Formula; System; Functional; Remark; Ground-state Bader charge of O [e]
hydroxylated monoclinic HfO2(-111), with 2.3 terminal OH, 2.3 bridging OH and 2.3 H2O per nm²; "surface O atom (bonded to O and 3 Hf; 2.4 Å below the adsorbate-free surface's top heavy atom; one of 2 alike) beside reacted F2 (split into 2 × F (on Hf)), coverage 0.76 per nm²"; r2SCAN on r2SCAN+rVV10 geometries; other products may be lower; -0.70